Calculated properties

| formula | space group | functional | cell volume per atom [Å^3/atom] |
|---|---|---|---|
| ordered CdNSe₀.₅S₂.₅ | P1 | HSE06+D3(BJ) | 17.9 |
| NiHf₅ | P4/mmm | DFT-PBEsol | 19.4 |
| PtRhMnSc | F-43m | MS2 | 15.6 |
| AgRbO₂ | Pmmm | DFT-PBEsol | 17.0 |